DFT (PBEsol) run on LaO₆Sr₂Ta [R3̄] finished: lowest optical phonon at the zone centre (negative if imaginary) = 76.47 cm⁻¹, mean electronic relative permittivity = 4.491, long-wavelength refractive index (mean over directions) = 2.119, birefringence (extraordinary less ordinary index) = -0.024
MACE-MPA-0 (machine-learned potential) run on MnOTe [Imm2] (remark: doubtful) finished: volume = 24 Å³ per atom